r²SCAN+rVV10 predicts that B1-phase Al₀.₆₇Sc₀.₃₃N with Y occupying 12.5% of cation sites (stress-free, one quasi-random Al26Sc16Y6N48 cell) has a mean Bader charge on Al atoms of 2.50 e, a mean Bader charge on Sc atoms of 1.89 e, a mean Bader charge on Y atoms of 1.96 e and a mean Bader charge on N atoms of -2.23 e.
r²SCAN+rVV10 predicts that w-Al₀.₆₇Sc₀.₃₃N:B with B at 12.5% of cation sites (stress-free, one quasi-random Al26Sc16B6N48 cell) has a mean Bader charge on Al atoms of 2.49 e, a mean Bader charge on Sc atoms of 1.89 e, a mean Bader charge on B atoms of 2.25 e and a mean Bader charge on N atoms of -2.26 e.
r²SCAN+rVV10 gives Ga-doped layered hexagonal Al₀.₇₅Sc₀.₂₅N (16.7% of cation sites, layers held flat) (clamped to the wurtzite phase's (0001) plane at -2% biaxial strain, one quasi-random Al28Sc12Ga8N48 cell) a mean Bader charge on Al atoms of 2.52 e, a mean Bader charge on Ga atoms of 1.70 e, a mean Bader charge on Sc atoms of 1.85 e and a mean Bader charge on N atoms of -2.21 e.
r²SCAN+rVV10 predicts that m-phase ZrO₂ (P21/c) containing aluminum at 12.5% and tantalum at 12.5% of all cations (stress-free, one quasi-random Zr24Al4Ta4O64 cell) has a mean Bader charge on Al atoms of 2.60 e, a mean Bader charge on Zr atoms of 2.68 e, a mean Bader charge on Ta atoms of 3.03 e and a mean Bader charge on O atoms of -1.36 e.
r²SCAN+rVV10 gives nonpolar orthorhombic Pbcn HfO₂ co-doped with 12.5% Al on the cation sublattice and 6.25% F on the anion sublattice (stress-free, one quasi-random Hf28Al4O60F4 cell) a mean Bader charge on Al atoms of 2.61 e, a mean Bader charge on Hf atoms of 2.74 e, a mean Bader charge on O atoms of -1.39 e and a mean Bader charge on F atoms of -0.87 e.
r²SCAN+rVV10 predicts that sphalerite-structure AlN:Y (41.7 at.% of cations) (stress-free, one quasi-random Al28Y20N48 cell) has a mean Bader charge on Al atoms of 2.47 e, a mean Bader charge on Y atoms of 1.94 e and a mean Bader charge on N atoms of -2.25 e.
r²SCAN+rVV10 predicts that layered hexagonal (held flat) Al0.75Sc0.25N with Ca on 2.08% of the cation sites and Zr on 2.08% of the cation sites (stress-free, one quasi-random Al34Sc12ZrCaN48 cell) has a mean Bader charge on Al atoms of 2.51 e, a mean Bader charge on Sc atoms of 1.88 e, a mean Bader charge on Ca atoms of 1.38 e, a mean Bader charge on Zr atoms of 2.34 e and a mean Bader charge on N atoms of -2.33 e.
r²SCAN+rVV10 gives wurtzite-type AlN with magnesium substituted on 16.7% and tantalum on 8.33% of the cation sites ((0001) film at 0% biaxial strain, one quasi-random Al36Mg8Ta4N48 cell) a mean Bader charge on Al atoms of 2.50 e, a mean Bader charge on Mg atoms of 1.70 e, a mean Bader charge on Ta atoms of 2.50 e and a mean Bader charge on N atoms of -2.36 e.